According to PBE+U, the calcium iron fluoride CaFe₂F₈ [I422] has an enthalpy of formation of -2.92 eV atom⁻¹.
According to MS2, Ta2NbGe3Si3 [C2] has a near-Fermi-level density of states (DOS, window half-width ≈ 0.2 eV) of 0.363 states/eV per atom.
According to DFT (LDA), K₂Ag₂SeTe [P4mm] (+0.8% [001] uniaxial strain) has a calculated lowest direct band-gap energy E_dir of 0.354 eV.
At the DFT-PBEsol level, L11 NiCu [R-3m] shows an average volume per atom of 10.8 Å³ per atom.